Calculated properties

amorphous Ni66Hf28Si6 was studied in r²SCAN (remark: a learned potential made the glass), where its Kubo-Greenwood dc resistivity at T = 300 K equals 167 micro-ohm cm.
SbS glass (atomic ratio Sb:S = 27:73) was studied in r2SCAN+rVV10 (remark: a learned potential made the glass; this method failed its lab check; its conductivities tend to be low), where its Allen-Feldman thermal conductivity at 600 K equals 0.176 W m⁻¹ K⁻¹.
Within r²SCAN, Al–Hf–O glass (22.2 at.% Al, 14.8 at.% Hf and 63 at.% O) (remark: a learned potential made the glass) is found to have a static dielectric constant ε0 of 12.928.
amorphous Sn78In17Si5 oxide was studied in r2SCAN+rVV10 (remark: a learned potential made the glass), where its average In Born effective charge Z* equals 3.37 e, its average O Born effective charge Z* equals -2.06 e, its average Si Born effective charge Z* equals 3.43 e and its average Sn Born effective charge Z* equals 4.10 e.